Calculated properties

Calculations on the Au_C defect in 4H-SiC [P63mc] (Wyckoff 2b site, 4-fold coordinated by Si, mean neighbour distance 1.88 Å) with r²SCAN yield a net atomic charge of Au from Bader analysis, defect charge state +3 of -1.16 e, a net atomic charge of Au from Bader analysis, defect charge state +2 of -1.45 e and a net atomic charge of Au from Bader analysis, defect charge state 0 of -2.09 e.
With r2SCAN+rVV10, we obtain for the Au_i defect in alpha-GeTe a net atomic charge of Au from Bader analysis, defect charge state +1 of -0.39 e.
With r²SCAN, we obtain for the Au_i defect in rutile TiO2 a net atomic charge of Au from Bader analysis, defect charge state +5 of 1.62 e, a net atomic charge of Au from Bader analysis, defect charge state +3 of 1.12 e and a net atomic charge of Au from Bader analysis, defect charge state +1 of 0.59 e.
With r2SCAN+rVV10, we obtain for the Au_i defect in h-BN [P63/mmc] a net atomic charge of Au from Bader analysis, defect charge state +1 of 0.37 e, a net atomic charge of Au from Bader analysis, defect charge state 0 of -0.08 e and a net atomic charge of Au from Bader analysis, defect charge state -1 of -0.53 e.